DFT results

| Compound | Symmetry | Case | Method | Result |
|---|---|---|---|---|
| In4AsPSb2 | I-4 | - | vdW-DF2 | highest zone-centre vibration of the computed cell 250.4 cm⁻¹ |
| MgCd3Se2Te2 | Cmm2 | - | DFT-PBEsol | formation energy -0.59 eV per atom |
| HgMg3Se3Te | P3m1 | - | hybrid DFT (HSE06) | calculated band gap 1.30 eV |
| Ag2CdPbO4 | I-42m | - | DFT (r2SCAN) | volume 17.0 Å³ per atom |
| VNb2 | Cmmm | - | hybrid DFT (HSE06) | calculated band gap 0.00 eV |
| ZnHgSn2As4 | I-4 | - | DFT (r2SCAN) | volume 26.9 Å³ per atom |
| NbRh2Al3 | P4/mmm | - | OFR2 | density of states within about 0.2 eV of the Fermi level 0.376 states/eV per atom |
| Sr2AgAs | R-3m | - | DFT-PBEsol | hole mass (harmonic mean over directions) 0.265 m_e; shear modulus (Hill average) 15.21 GPa; Young's modulus (Hill average) 38.45 GPa; elastic constant C11 56.95 GPa; elastic constant C12 17.71 GPa |
| CaBiS2Br | C2/m | +3% biaxial strain in the (010) plane | WC | energy relative to the unstrained cell 9.249 meV/atom; mean in-plane stress, positive in tension 1.724 GPa |
| GaAl2N2P | Cm | +2.4% biaxial strain in the (100) plane | hybrid DFT (HSE06) | calculated smallest direct gap 1.232 eV |
| LaPtSb | P3m1 | - | DFT-PBEsol | resistivity times mean free path, ρλ (mean over directions) 27.01 10⁻¹⁶ Ω m²; resistivity times mean free path, ρλ (in the basal plane) 31.71 10⁻¹⁶ Ω m²; resistivity times mean free path, ρλ (along c) 20.83 10⁻¹⁶ Ω m²; Poisson's ratio (Hill average) 0.344; longitudinal speed of sound in a polycrystal 3.710 km/s; transverse speed of sound in a polycrystal 1.809 km/s |
| AlB3N4 | P-4m2 | - | DD-r2SCANH | calculated band gap 5.51 eV |